{"formula": "addition channel of the gas-phase OsO4 + N2H4 reaction leading to OsO3(NH2NH)(OH)", "xc": "PBE0-D3(BJ)//ωB97X-D3(BJ)", "remark": "not checked against measurements; a species has a lower, rearranged form", "reaction enthalpy ΔHr (298 K) [kJ/mol]": 38.5}
{"formula": "protolytic elimination of HBr from MoO2(OH)Br + H2O to form MoO2(OH)2 in the gas phase", "xc": "PBE0-D3(BJ)//ωB97X-D3(BJ)", "remark": "the same calculation in ωB97M-V missed its lab check on transition metals' reaction enthalpies", "reaction enthalpy ΔHr (298 K) [kJ/mol]": 32.5}
{"formula": "gas-phase reaction CH3C(CH3)NCHCH2 → CH3C(CH2)NCHCH2 + H", "xc": "r2SCAN-D4//PBE0-D3(BJ)", "remark": "not checked against measurements", "heat of reaction, ΔH, at 298 K [kJ/mol]": 330.8}
{"formula": "gas-phase reaction V(N(CH3)2)4 + HCOOH → V(N(CH3)2)3(HCOO) + HN(CH3)2", "xc": "PW6B95-D3(BJ)//ωB97X-D3(BJ)", "remark": "the same calculation in ωB97M-V missed its lab check on transition metals' reaction enthalpies", "reaction enthalpy ΔHr (298 K) [kJ/mol]": -66.4}